[GGA-PBE] NaTe2O6 (Fd-3m): minimum optical phonon frequency ω_min at the Γ point (imaginary modes negative) = -84.96 cm-1
[GGA-PBE] NaAgSc2Te4 (P4/mmm): minimum optical phonon frequency ω_min at the Γ point (imaginary modes negative) = -48.60 cm-1
[GGA-PBE] ZnSnN2 (R3m): minimum optical phonon frequency ω_min at the Γ point (imaginary modes negative) = 93.03 cm-1
[PET-OMat-S (machine-learned potential)] B2 MgAu, (111)-plane biaxial strain: +3%, cell clamped out of plane: minimum optical phonon frequency ω_min at the Γ point (imaginary modes negative) = 151.0 cm-1
[PET-MAD-S 1.6 (machine-learned potential)] Sn3Pb3Si2 (P3m1): minimum optical phonon frequency ω_min at the Γ point (imaginary modes negative) = 23.20 cm-1
[SevenNet-l3i5 (machine-learned potential)] HfRe2 (P63/mmc), biaxial ε∥ = -0.75%, (0001) plane: minimum optical phonon frequency ω_min at the Γ point (imaginary modes negative) = 57.57 cm-1
[GGA-PBEsol] K4PBr (R-3m): minimum optical phonon frequency ω_min at the Γ point (imaginary modes negative) = 47.82 cm-1
[MACE-MPA-0 (machine-learned potential)] GaB2P3 (P3m1): minimum optical phonon frequency ω_min at the Γ point (imaginary modes negative) = 45.88 cm-1
[GGA-PBEsol] ordered Ge0.875Si0.125 (P3m1), uniaxial strain ε = -1.5% along [11-20]: minimum optical phonon frequency ω_min at the Γ point (imaginary modes negative) = 47.73 cm-1
[PBE+D3] CdI2-type SnSe2, uniaxial strain ε = +1.5% along [11-20]: minimum optical phonon frequency ω_min at the Γ point (imaginary modes negative) = 119.7 cm-1
[MACE-MPA-0 (machine-learned potential)] ScBN2 (P4/mmm): minimum optical phonon frequency ω_min at the Γ point (imaginary modes negative) = -755.4 cm-1
[GGA-PBEsol] BiSbSe2Te, 2D sheet, both in-plane lattice constants changed by +0.75%: minimum optical phonon frequency ω_min at the Γ point (imaginary modes negative) = 47.06 cm-1
[GGA-PBEsol] YSc2AlN4 (Pm): minimum optical phonon frequency ω_min at the Γ point (imaginary modes negative) = 98.75 cm-1
[PET-OMat-S+D3(BJ) (machine-learned potential)] MoWS4 (P-6m2), -1% biaxial strain in the (0001) plane: minimum optical phonon frequency ω_min at the Γ point (imaginary modes negative) = 25.33 cm-1
[GGA-PBE] HfO2 (P42/nmc), biaxial ε∥ = +1.5%, (110) plane: minimum optical phonon frequency ω_min at the Γ point (imaginary modes negative) = -38.50 cm-1, one-third of the trace of the high-frequency dielectric tensor = 4.995; vs expt.: unstrained HfO2 (phase not stated): electronic permittivity = 4 (refractive index squared)
[GGA-PBE] Al5P3As2 (R3m): minimum optical phonon frequency ω_min at the Γ point (imaginary modes negative) = 60.30 cm-1, one-third of the trace of the high-frequency dielectric tensor = 8.633